Simulation summary

At the PBEsol level, Mo3FeN4 (space group P2/m) shows an average DOS within approximately ±0.2 eV of the Fermi level of 0.598 states/eV per atom, a spin polarization near the Fermi level of 2.26 % and a maximum local spin moment of 2.582 Bohr magnetons.

At the PET-MAD-S 1.6 (machine-learned potential) level, B3InN6Sc2 (space group Amm2) shows an atomic volume of 10.4 Å³/atom.

At the PET-OMAD-S (machine-learned potential) level, Li6Se8SiW (space group P-42m) shows a lowest optical phonon frequency at Γ (imaginary shown as negative) of 11.90 cm-1.

According to HSE06@PBE, NbO5Ta (space group C2/m) (at 6 GPa) has a calculated smallest direct gap of 4.056 eV.

According to EAM (force field), FeCoNiPt (space group P4/mmm) has an elastic stiffness coefficient c44 of 102.2 GPa, a Poisson's ratio νH in the Hill approximation of 0.373, a longitudinal sound velocity vl (polycrystalline) of 4.345 km/s, a polycrystalline transverse sound velocity of 1.956 km/s and a ΘD (elastic) of 288.0 K.

At the HSE06@PBE level, ordered LiGa0.5Al0.5O2 (space group Pc) shows a calculated bandgap of 5.86 eV.

According to revPBE, CuInO (space group Cmme) (remark: doubtful: it relaxed to a cell whose proportions differ from the given one's by over 8%) has a heat of formation of -0.43 eV/atom.

According to PBE, Mg2N2Sr (space group P-3m1) has an atomic volume of 14.7 Å³/atom.